Calculated properties

At the PET-MAD (a learned potential, grain ang: 16, relaxed ang: 12) level, a Σ11(332) grain boundary in molybdenum with oxygen occupying interstitial position 1 shows a segregation energy per point defect of -2.46 eV and a grain boundary expansion of 0.394 Å. According to PET-MAD (a learned potential, grain ang: 18, relaxed ang: 13), the W Σ17(530) grain boundary (structure II) co-doped with interstitial B (site 1) and interstitial C (site 2) has a segregation energy per point defect of -3.41 eV, a grain-boundary energy γ<sub>GB</sub> of -1.18 J/m2 and a grain boundary expansion of 0.483 Å.